| Compound | Symmetry | Theory | G-modulus [GPa] | Young's modulus of elasticity [GPa] | Poisson's ratio | Density ρ [g/cm3] | Bulk modulus of elasticity [GPa] | Universal anisotropy index (5G_V/G_R + K_V/K_R − 6) |
|---|---|---|---|---|---|---|---|---|
| CaAu2F8 | I422 | r²SCAN | 18.3 | 47.7 | 0.30 | 5.87 | 39.2 | 0.54 |
| trigonal CaCoRuO₆ | P312, #149 | r2SCAN+U | 49.3 | 129 | 0.31 | 4.60 | 101 | 1.1 |